First-principles data

1. Al3BP3As (Pmm2, orthorhombic): DFT-PBEsol lowest ω_opt(Γ) (< 0 if imaginary) 57.75 cm-1